orthorhombic La₂Ir₃Ga₅ intermetallic in Ibam, orthorhombic; r2SCAN meta-GGA; plasma frequency: 2.34 eV; rms electron group velocity at EF: 2.88 ×10⁵ m/s; ρ0λ product: 28.3 ×10⁻¹⁶ Ω m²; plasma frequency along the direction where it is lowest: 1.93 eV; largest principal plasma frequency: 2.66 eV; ρλ along the most favorable axis: 22.1 ×10⁻¹⁶ Ω m²